{"compound": "Sc₂IrCo", "space_group": "P4/mmm, tetragonal", "system": "P4/mmm order with 33% unlike pairs", "method": "PET-OMat-S (machine-learned potential)", "energy relative to the P4/mmm order with 67% unlike pairs [meV/atom]": 9.234}
{"compound": "Co₂AlSn", "space_group": "P4/mmm, tetragonal", "system": "P4/mmm order with 33% unlike pairs", "method": "PET-OMat-S (machine-learned potential)", "energy relative to the P4/mmm order with 67% unlike pairs [meV/atom]": 0.059}